Calculated properties

## CoSi2 [Fm-3m, #225], freestanding 0.82 nm thick membrane with (111) surface orientation, made, 8-layer slab, Si-terminated on both sides, outermost Si–Si interlayer spacing 1.53 Å before relaxation
PBEsol on rescaled r²SCAN geometries results
density of states at the Fermi level: 0.315 states/(eV atom)

## oxygen vacancy near the interface of (0001)-oriented Al0.25Ga0.75N with Al2O3, 1.1 Å into the amorphous Al2O3 from interface 2, the N face, (000-1), of Al0.25Ga0.75N against Al2O3, total charge +1, reaction: H in the O vacancy → the vacancy + H on a nearby anion
HSE06 + transition-state theory with a kT/h prefactor results
remark: one path at one site in one model; the products have a lower arrangement; not checked against measurements
log10 of the zero-point-corrected reverse rate per second (at 125 °C): 4.0
log10 of the zero-point-corrected reverse rate per second (at 400 °C): 7.9

## hydrogen-terminated Si(001) 2×1 surface, band of the bend of SiH bonded to three Si (mixed with the rock of BH2 bonded to Ge and Si; the lower in wavenumber of 2 such; one mode per cell) at the reacting site after the step BH3(g) + H* → BH2* + H2(g) (at a surface Ge atom next to Si), slab model with a cell area of 2.4 nm²
rev-vdW-DF2 results
remark: the product may have lower forms
harmonic wavenumber: 586 cm-1

## CH4 adsorbate on 4H-SiC(0001) with a complete Si–H termination layer, not dissociated, surface concentration 1.02E14 cm-2
r²SCAN+rVV10 results
shortest nonbonded distance from adsorbate C to surface H: 3.18 Å
largest change in C-H bond length on adsorption: 0.001 Å

## NiAl [Pm-3m], randomly placed interstitial C atoms, 11.8 per 100 lattice sites, begun on the site that a DFT search chose, atoms at rest, averaged over directions
LDA + Kubo-Greenwood on PBEsol geometries results
remark: not checked against measurements; the interstitials may not be on their most stable site; another site could change it twofold or more; many interstitials left their starting site; the lattice partly rebuilt itself on relaxing; a cell changed shape, which a film might not allow; not fully relaxed
residual resistivity: 134 μΩ cm
residual resistivity per defect concentration: 11 μΩ cm per % of sites

## MoO2(CH3)I on Mo(111)
rev-vdW-DF2 results
remark: this method missed its lab check
formation energy (against Mo(s), CH4(g), HI(g), H2O(g) and H2(g)): -5.04 eV

## O_i defect in amorphous Ga-Zn oxide, cation ratio Ga:Zn = 5:1, at a site where it rests at charge 0 as a peroxide ion, with O bonded to Ga at 1.94 Å, Ga at 2.27 Å, and O bonded to Ga at 1.92 Å, Zn at 2.25 Å, Ga at 2.32 Å
DD-PBE0 results
remark: a learned potential made the glass; not checked against measurements, and a related check on crystals missed; a single hole may be bound too weakly; one site in one model
effective correlation energy U: 0.12 eV

## gas-phase reaction TaO(OEt)3 → TaO(OEt)2 + OEt
a collision-limit estimate on ωB97M-V//PBE0-D3(BJ) results
remark: not checked against measurements
log10 of an upper bound on the high-pressure rate constant in s⁻¹ (200 °C): -32.1
log10 of an upper bound on the high-pressure rate constant in s⁻¹ (300 °C): -23.0
log10 of an upper bound on the high-pressure rate constant in s⁻¹ (400 °C): -16.6

## α-cristobalite SiO2(101) terminated by 4.9 non-geminal single silanol groups per nm², reaction O-H* + BBr3 → O-BBr2* + HBr (first ligand exchange), 1.63 nm² simulation cell
ωB97M-V//r²SCAN+rVV10 results
remark: r2SCAN+rVV10 missed its lab check on barriers
activation barrier (from the adsorbed state): 0.39 eV
transition-state energy (relative to the separated reactants): -0.47 eV
reverse barrier (from the adsorbed products): 0.72 eV
overall barrier (largest rise from any state to a later one, desorption included): 0.39 eV

## HfZrO4 [Pc], F on O's site next to Mg on Hf's site, polar orthorhombic phase, Hf and Zr in alternate (001) planes, charge -1, on the O site with 2 Hf at 2.04 to 2.13 Å and 1 Zr at 2.17 Å, atom: Mg with 1 F at 2.09 Å and 6 O at 2.10 to 2.50 Å, part of the defect
DFT (r2SCAN) results
Bader charge of Mg (ground state): 1.72 e

## amorphous Al2O3 with 7.2 OH per nm², reaction O-H* + AlMe2(OiPr) → O-AlMe2* + iPrOH (AlMe2(OiPr) = isopropoxodimethylaluminium) at a full inhibitor layer of bis(dimethylamino)dimethylsilane (bound by SiMe2(NMe2)2 + H* → SiC4H12N* + C2H7N; 1.8 per nm²), less one molecule per cell,, 1.11 nm² cell, gas at 10 Pa
transition-state theory on rev-vdW-DF2//r²SCAN+rVV10 results
remark: not checked against measurements; one patch of a glass that a learned potential made; the slab has a lower form; with estimated vibrations
log10 of the rate constant of the reaction from the adsorbed state in s⁻¹ (250 °C): 7.2

## one Y atom on free-standing pristine monolayer 1T-TiS2
HSE06+rVV10 on r²SCAN+rVV10 geometries results
remark: the same calculation in r2SCAN+rVV10 missed its lab check
binding energy (at its deepest site, against the free atom, positive if bound): 6.18 eV
energy relative to the free atom (at the transition state for passing through): -3.17 eV

## bare Ru(0001), F atom (in F4W; bonded to W, and to Ru of the surface; one of 2 alike) of the adsorbed product of the step WF5* → WF4* + F* (earlier: WF6 dissociates at its bond to F), coverage 0.99 per nm²
r²SCAN+rVV10 results
remark: the product may have lower forms
bond length F-W: 1.93 Å
bond length F-Ru (to the surface): 2.31 Å
height above the adsorbate-free surface's top heavy atom: 2.3 Å

## pair of neutral He and Be atoms in vacuum, unrestricted formalism, lowest electronic state obtained
scalar-relativistic r²SCAN results
expectation value of S² (2 Å apart): 0.00
expectation value of S² (2.2 Å apart): 0.00
expectation value of S² (2.4 Å apart): 0.00
expectation value of S² (2.6 Å apart): 0.00
expectation value of S² (2.8 Å apart): 0.00
expectation value of S² (3 Å apart): 0.00

## reaction Ir(acac)3* → Ir(acac)2* + acac* on Si-terminated IrSi(011) (axes b < a < c), acac: acetylacetonate
harmonic transition-state theory on optB88-vdW//rev-vdW-DF2 results
remark: the same calculation in rev-vdW-DF2 missed its lab check on barriers; DFT didn't follow the whole path
log10 of the forward rate constant in s⁻¹ (200 °C): 0.0
log10 of the forward rate constant in s⁻¹ (300 °C): 2.2
log10 of the forward rate constant in s⁻¹ (400 °C): 3.9
log10 of the backward rate constant in s⁻¹ (300 °C, per site at unit coverages): -26.2
log10 of the reaction probability per collision from the gas (300 °C): -0.9

## Ir deposition on an Ir(211) substrate by thermal ALD with sequential exposures to IrF6 and then CH3OH, doses: 10 Pa for 2 s then 100 Pa for 10 s, with 5 s purges
a mean-field microkinetic model on r²SCAN+rVV10//rev-vdW-DF2 (worse than guessing on published processes) results
remark: this model missed its lab check; every site acts as a step edge in the model; no growth of Ir; that may be false, as this functional puts deposition too far uphill; not yet steady
net Ir growth per cycle (200 °C): -0.013 atoms/nm²